## ordered AlAs0.75Sb0.25 (space group Pmm2, No. 25)
DSH results
calculated smallest direct gap: 1.574 eV

## ordered Sr0.5Ca0.5S (space group P4/mmm, No. 123)
HSE06 results
calculated smallest direct gap: 3.402 eV

## ZrTiC2 (space group Pmmn)
PBEsol results
lowest optical phonon at the zone centre (negative if imaginary): 202.9 cm⁻¹
electron-phonon coupling constant λ: 0.203
electrons' mean free path at 300 K: 17.47 nm

## SbSO (space group I4/mmm, No. 139), under uniaxial strain of -1% in the [110] direction
AM05 results
volume: 17.4 Å³ per atom

## ordered Cd0.25Zn0.75S0.25Te0.75 (space group R3m, No. 160)
PET-MAD-S 1.6 (machine-learned potential) results
volume: 27.6 Å³ per atom

## CaPt3B2 (space group P6/mmm, No. 191)
LDA results
energy of formation: -0.59 eV per atom

## TaW4 (space group I4/m)
MACE-MPA-0 (machine-learned potential) results
volume: 16.4 Å³ per atom

## Cs2H2FCl3 (space group Fmm2, No. 42)
vdW-DF3-opt2 results
energy of formation: -1.68 eV per atom